Calculated properties

zinc-blende Si0.5Ge0.5, copper substituting for silicon, an ordered alloy, charge -2, spin 1/2, about Cs symmetry, nucleus: Ge with 4 Si at 2.40 to 2.41 Å, 3.99 Å from the atom with the most spin, mean of 2 alike
functional: DD-PBE0 on HSE06 geometries
net spin on the atom (in its Voronoi cell): 0.025 electrons

c-Si, complex formed by interstitial cobalt and a substitutional boron impurity, charge 0, spin 1, about C3v symmetry, nucleus: Si with 4 Si at 2.36 to 2.41 Å and 1 Co at 2.44 Å, 2.44 Å from the atom with the most spin, mean of 3 alike
functional: r²SCAN on HSE06 geometries
net spin on the atom (in its Voronoi cell): 0.046 electrons

β-Si3N4 (P63/m, hexagonal), complex formed by interstitial oxygen and a vacancy on the silicon sublattice, charge -3, spin 1/2, about Cs symmetry, nucleus: Si with 4 N at 1.72 to 1.75 Å, 2.47 Å from the atom with the most spin, mean of 2 alike
functional: PBEsol on HSE06 geometries
net spin on the atom (in its Voronoi cell): 0.017 electrons

4H-SiC (P63mc, hexagonal), interstitial nickel, 4H polytype, charge +2, spin 1, about C3v symmetry, nucleus: Si with 4 C at 1.79 to 1.98 Å and 1 Ni at 2.15 Å, 2.15 Å from the atom with the most spin, mean of 3 alike
functional: r²SCAN on HSE06 geometries
net spin on the atom (in its Voronoi cell): 0.014 electrons

monoclinic HfO2 (P21/c), La on Hf's site, charge +1, spin 1, about C1 symmetry, nucleus: Hf with 7 O at 2.00 to 2.31 Å, 2.11 Å from the atom with the most spin
functional: r²SCAN on HSE06 geometries
remark: a lower, rearranged state exists
net spin on the atom (in its Voronoi cell): -0.012 electrons

α-quartz SiO2, complex formed by germanium substituting for silicon and boron substituting for silicon, charge 0, spin 1/2, about C1 symmetry, nucleus: Si with 4 O at 1.61 to 1.62 Å, 4.35 Å from the atom with the most spin
functional: PBEsol on HSE06 geometries
net spin on the atom (in its Voronoi cell): 0.000 electrons

monoclinic ZrO2 (P21/c), interstitial C, charge +3, spin 1/2, about C1 symmetry, nucleus: Zr with 7 O at 2.03 to 2.25 Å and 1 C at 2.65 Å, 2.65 Å from the atom with the most spin
functional: DD-PBE0 on HSE06 geometries
remark: this charge is never the stable one
net spin on the atom (in its Voronoi cell): 0.008 electrons